DFT results

| Formula | Method | Remark | Result |
|---|---|---|---|
| a-Ge8Se14Te78 | r2SCAN+rVV10 | a learned potential made the glass | density ρ 5.51 g cm⁻³ |
| B27Co15Fe45Ta13 metallic glass | r2SCAN meta-GGA | a learned potential made the glass | density ρ 9.370 g cm⁻³; mean coordination 11.91; average bond distance 2.475 angstrom; formation energy -0.044 eV/atom |